compound, space group, method, result
TcIrFe2O8, P2, r2SCAN, magnetisation 0.56 T; size of the spin polarisation at Fermi level 74 %; lead of parallel spins over the best other order 14 meV per magnetic atom
MnNiAc2O6, C2/m, r2SCAN+U, magnetisation 0.48 T; lead of parallel spins over the best other order 42 meV per magnetic atom